{"formula": "orthorhombic Mg2ZnO3 (magnesium zinc oxide)", "sg": "#40", "case": "(0 1 0) facet, 4.0 Å film", "xc": "HISS", "electron affinity [eV]": 2.74}
{"formula": "UB2O6", "case": "isolated sheet", "xc": "DFT (r2SCAN)", "electron affinity [eV]": 5.36}
{"formula": "CdZn2S2Te", "sg": "P3m1", "case": "(11-20) surface, 4.1 Å film", "xc": "r²SCAN+D3(BJ)", "electron affinity [eV]": 3.27}
{"formula": "monoclinic ordered Hg0.75Zn0.25S", "sg": "#8", "case": "(0 1 0) facet, 10.1 Å film", "xc": "SCAN+rVV10", "electron affinity [eV]": 4.85}
{"formula": "RbK2SnSb3", "sg": "Cm", "case": "(010) surface, 8.6 Å film", "xc": "DFT (PBEsol)", "electron affinity [eV]": 3.26}
{"formula": "tetragonal ordered BeSe0.5Te0.5", "sg": "#122", "case": "(1 1 0) facet, 9.5 Å film", "xc": "DFT (PBEsol)", "electron affinity [eV]": 3.91}
{"formula": "trigonal HfSnPtS6 (hafnium tin platinum sulfide)", "sg": "#149", "case": "isolated sheet, 2 layers", "xc": "optB88-vdW", "electron affinity [eV]": 5.12}
{"formula": "monoclinic FeBi2SnO6 (iron bismuth tin oxide)", "sg": "#14", "case": "(0 1 0) facet, 12.0 Å film", "xc": "hybrid DFT (HSE06)", "electron affinity [eV]": 2.90}